Computed values

## silver cadmium indium selenide AgCdInSe<sub>3</sub> (space group No. 8), Cm order with 57% unlike pairs
DFT-PBEsol results
cell volume per atom: 27.7 Å3/atom

## Ga<sub>5</sub>P<sub>2</sub>AsSb<sub>2</sub> (space group No. 119), -2% biaxial strain in the (001) plane
DFT-PBEsol results
cell volume per atom: 23.2 Å3/atom